compound; space group; functional; result
hydrazine bisborane (H10B2N2); Pc; r²SCAN+rVV10; "effective hole mass parallel to b 1.3 m_e; m* of holes at 3° from the c-axis 2.6 m_e; hole mass 3° off the bc-plane normal 24 m_e"
Pd8PtSb2; C2/m; r2SCAN; calculated band-gap energy 0.00 eV
Tl3Ca2NpSe6; C2/m; r²SCAN+rVV10; "mean atoms-in-molecules (AIM) charge on Tl 0.57 e; mean atoms-in-molecules (AIM) charge on Ca 1.49 e; mean atoms-in-molecules (AIM) charge on Np 1.86 e; mean atoms-in-molecules (AIM) charge on Se -1.09 e"
La2Al3Ge4; Cmce; r2SCAN; g(E_F) 0.31 per eV per atom
Y2FeCo3; P63/mmc; r2SCAN; cell volume per atom 15.9 A^3/atom
ZrCo2Ni4; I4/mmm; r2SCAN; bulk modulus 195 GPa
terbium orthoniobate (TbNbO4); C2/c; r2SCAN; "Nb–O nearest-neighbor distance 1.85 Å; Tb–O nearest-neighbor distance 2.33 Å"
diammonium hexachloropalladate ((NH4)2PdCl6); P2_1/c; r²SCAN+rVV10; "single-crystal elastic constant C11 36.8 GPa; single-crystal elastic constant C12 8.1 GPa; single-crystal elastic constant C13 14.7 GPa; single-crystal elastic constant C22 37.9 GPa; single-crystal elastic constant C23 14.8 GPa; single-crystal elastic constant C33 28.2 GPa"
YPSe3S; P-1; r²SCAN+rVV10; "energy above the convex hull 11 meV atom⁻¹; cohesive energy (E_coh) 4.22 eV atom⁻¹; theoretical density 4.12 g/cm3"
BaMgAl3; I-4m2; r2SCAN; "imaginary part of the interband dielectric function at 0.5 eV 28; imaginary part of the interband dielectric function at 0.75 eV 31; imaginary part of the interband dielectric function at 1 eV 27; imaginary part of the interband dielectric function at 1.25 eV 24; imaginary part of the interband dielectric function at 1.5 eV 22; imaginary part of the interband dielectric function at 2 eV 24"
Ca3Al2N4; Pnnm; r2SCAN; energy spacing of the two uppermost valence bands 0.00 eV
Er(SO4)(OH); P2_1/c; r²SCAN shifted to the HSE06 gap; "refractive index along the b axis at 589 nm 1.71; refractive index for 589 nm light polarised at an angle of 59° to the a-axis 1.71; refractive index n for 589 nm light polarised at 17° to the c axis 1.72"
Ba8Rh2Pt; C2/m; r²SCAN+rVV10; "plasma frequency 1.88 eV; RMS Fermi velocity 2.99 ×10⁵ m/s; product of electrical resistivity ρ and carrier mean free path λ 43.7 ×10⁻¹⁶ Ω m²; ω_p,min 1.69 eV; largest principal plasma frequency 2.10 eV; resistivity–mean free path product along the best axis 36.2 ×10⁻¹⁶ Ω m²"
Rb3NaMn2Br8; P-3m1; r²SCAN+U+rVV10 shifted to the HSE06 gap; "index of refraction at 589 nm for light polarized perpendicular to the c-axis 1.71; index of refraction along c at a wavelength of 589 nm 1.75"
La5Sb4As; I4/mmm; r²SCAN+rVV10; "average Bader volume of La 24.2 Å³; average Bader volume of Sb 44.2 Å³; average Bader volume of As 39.6 Å³"
Rb3(B12H12)At; R-3m; r2SCAN; cell volume per atom 13.2 A^3/atom